At the r²SCAN level, Sr$_{2}$Bi$_{2}$O$_{5}$ in Ima2, No. 46 shows an electron band mass of 0.88 m_e.
At the r²SCAN+rVV10 level, C$_{17}$H$_{18}$O$_{2}$ in P2$_{1}$, No. 4 shows an electron band mass of 8.60 m_e.
According to r²SCAN+rVV10, Rb$_{2}$MnZr$_{3}$S$_{8}$ in R3m, No. 160 has an electron band mass of 1.00 m_e.
According to r²SCAN, Cu$_{2}$MnTe$_{2}$ in F-43m, No. 216 has an electron band mass of 1.60 m_e.
According to r²SCAN, BaSr$_{2}$O$_{3}$ in P-3m1, No. 164 has an electron band mass of 0.56 m_e.
At the r²SCAN level, AgBi$_{2}$F$_{8}$ in C2/m, No. 12 shows an electron band mass of 43.00 m_e.
At the r²SCAN level, Ba$_{3}$ZrTi$_{2}$O$_{9}$ in P-3m1, No. 164 shows an electron band mass of 0.78 m_e.
At the r²SCAN+rVV10 level, BaSrCaBr$_{6}$ in P-31c, No. 163 shows an electron band mass of 0.39 m_e.
At the r²SCAN+rVV10 level, Cu(CO)(HSO4) in P21/c shows an electron band mass of 4.30 m_e.
At the r²SCAN level, K$_{4}$PbPu$_{3}$O$_{12}$ in Im-3m, No. 229 shows an electron band mass of 3.40 m_e.
At the r²SCAN level, RaZn$_{2}$P$_{2}$ in I4/mmm, No. 139 shows an electron band mass of 0.28 m_e.
At the r²SCAN+rVV10 level, LaBi$_{3}$Se$_{6}$ in P2$_{1}$/m, No. 11 shows an electron band mass of 0.69 m_e.
At the r²SCAN+rVV10 level, Ba$_{3}$ScP$_{3}$ in Pnma, No. 62 shows an electron band mass of 1.20 m_e.
According to r²SCAN, CrVS$_{3}$ in R-3, No. 148 has an electron band mass of 3.90 m_e.
At the r²SCAN+rVV10 level, Rb2LiAmCl6 in Fm-3m shows an electron band mass of 14.00 m_e.
According to r²SCAN, AlSnIrO$_{6}$ in P-31c, No. 163 has an electron band mass of 4.50 m_e.
At the r²SCAN level, KH5 in Imm2 shows an electron band mass of 0.55 m_e.
At the r²SCAN+rVV10 level, Li$_{2}$AgOsCl$_{8}$ in P-1, No. 2 shows an electron band mass of 7.90 m_e.
At the r²SCAN level, SrSF in Cmce, No. 64 shows an electron band mass of 0.72 m_e.
According to r²SCAN, Nd$_{3}$IrO$_{7}$ in P2$_{1}$/c, No. 14 has an electron band mass of 7.20 m_e.
According to r²SCAN+U+rVV10, Tl$_{2}$VCl$_{3}$F in Immm, No. 71 has an electron band mass of 0.43 m_e.
According to r²SCAN, Li$_{2}$B$_{2}$Se$_{5}$ in C2/c, No. 15 has an electron band mass of 0.82 m_e.
According to r²SCAN, LiAsO$_{3}$ in C2/c, No. 15 has an electron band mass of 0.57 m_e.
At the r²SCAN+rVV10 level, In(SeH)Se in Pc, No. 7 shows an electron band mass of 0.19 m_e.